Simulation summary

With MACE-MPA-0 (machine-learned potential), we obtain for trigonal ScAgSe₂ (10-10) in P-3m1, trigonal (film 6.7 angstroms in thickness) a surface formation energy of 0.44 J/m². With HSE, we obtain for a (110) slab of tetragonal MgSO₄ (magnesium sulphate) in I4₁/amd, tetragonal (film 11.6 angstroms in thickness) a surface formation energy of 0.38 J/m². Calculations on tetragonal Cs₃PtO₄ (100) in I4/mmm, tetragonal (film 16.8 angstroms in thickness) with MACE-MPA-0 (machine-learned potential) yield a surface formation energy of 0.40 J/m². With GGA-PBEsol, we obtain for monoclinic Pd₂AuSn₄ (110) in C2/m, monoclinic (film 11.2 angstroms in thickness) a surface formation energy of 0.78 J/m². Calculations on the (010) surface of CaYCuTe3 in P21/m (6.3 Å film) with GGA-PBEsol yield a surface formation energy of 0.75 J/m². Calculations on monoclinic Sr₃NiAg (010) in C2/m, monoclinic (film 8.2 angstroms in thickness) with GGA-PBEsol (remark: doubtful: the cells may differ in a second way, such as a distortion that only some of them made, so their differences needn't come from the stated change) yield a surface formation energy of 0.55 J/m². With r²SCAN, we obtain for tetragonal La₄In₂O (100) in I4/mmm, tetragonal (film 7.3 angstroms in thickness) a surface formation energy of 0.90 J/m². With PET-OMAD-S (machine-learned potential), we obtain for rhombohedral Ba₈Sr₆Ir (0001) in R-3, rhombohedral (film 14.1 angstroms in thickness) a surface formation energy of 0.17 J/m². With r²SCAN+rVV10, we obtain for the (110) surface of Ca3CuN2O in P4/mmm (12.3 Å film) a surface formation energy of 0.89 J/m². Calculations on tetragonal Mg₄YPt₂ (001) in P4₂/mnm, tetragonal (film 4.4 angstroms in thickness) with r²SCAN yield a surface formation energy of 1.11 J/m². Calculations on monoclinic Pb₄STe₃ (100) in C2/m, monoclinic (film 14.5 angstroms in thickness) with PET-OMat-S (machine-learned potential) yield a surface formation energy of 0.32 J/m². With BEEF-vdW, we obtain for monoclinic Cd₄ZnS₃Se₂ (010) in Cm, monoclinic (film 4.1 angstroms in thickness) (remark: doubtful: it includes the strain energy of another functional's geometry) a surface formation energy of 0.30 J/m².